compound  symmetry  case  method  remark  result
AlSn5Ge8Te14  Cm  far pair  GGA-PBEsol  -  calculated HOMO-LUMO gap 0.000 eV
In4GaAl2As7  R3m  neutral V_{Al} (site 2 of 2), supercell size: 42 atoms  HSE  -  calculated HOMO-LUMO gap 0.000 eV
Cd7S2Se3Te2  Cm  Bi_{Te} (site 1 of 2), 1 out of 6  BLYP  -  calculated HOMO-LUMO gap 0.000 eV
Ga6NP3As2  P1  neutral N_{P} (site 2 of 3), supercell size: 24 atoms  r²SCAN  -  calculated HOMO-LUMO gap 0.000 eV
Ba2TiO4  P21/c  Rh substituting for Ti, 1 in 4  HSE  -  calculated HOMO-LUMO gap 2.093 eV; total spin magnetic moment of the cell 1 μB; largest atomic spin magnetic moment 0.488 μB
ZrCl2I2  P2/c  neutral V_{I}, supercell size: 30 atoms  HSE06+D3(BJ)  -  calculated HOMO-LUMO gap 1.535 eV; total spin magnetic moment of the cell 1 μB; largest atomic spin magnetic moment 0.347 μB
Ba2GeBi2  C2/m  Rb substituting for Ba (10-fold site), 1 in 12  r²SCAN  -  calculated HOMO-LUMO gap 0.000 eV
NbTe4  C2/c  Cd_{Nb}, 1 out of 6  r²SCAN  -  calculated HOMO-LUMO gap 0.000 eV
Sr3Fe3Si2SbO14  P321  Mn substituting for Fe, 1 in 6  BEEF-vdW  not the ground state  calculated HOMO-LUMO gap 0.107 eV
NaIn2BiI6  R3  neutral V_{In} (site 1 of 2), supercell size: 30 atoms  DSH  -  calculated HOMO-LUMO gap 1.495 eV; total spin magnetic moment of the cell 1 μB; largest atomic spin magnetic moment 0.360 μB
ZrTe5  Cmcm  -  optB88-vdW  -  calculated HOMO-LUMO gap 0.000 eV
cubic pyrochlore Ca2Nb2O7  -  Mo_{Nb}, 1 out of 8  B3LYP  -  calculated HOMO-LUMO gap 1.924 eV; total spin magnetic moment of the cell 1 μB; largest atomic spin magnetic moment 0.589 μB
BaPdTe  P63/mmc  Y substituting for Ba, 1 in 8  AM05  -  calculated HOMO-LUMO gap 0.000 eV
CaScCuS2Te  Cmcm  Bi substituting for Te, 1 in 6  HSE  -  calculated HOMO-LUMO gap 0.000 eV
FeF3  I4_1/amd  Mn_{Fe}, 1 out of 8  GGA-PBEsol  -  calculated HOMO-LUMO gap 0.086 eV
ScGeSbTe4  Cm  neutral Cu_{i}, supercell size: 42 atoms  GGA-PBEsol  -  calculated HOMO-LUMO gap 0.000 eV